Within PBE+D4, willemite-II silicon nitride (remark: doubtful: it includes the strain energy of another functional's geometry) is found to have a ΔE relative to P31c of 62.05 meV per atom.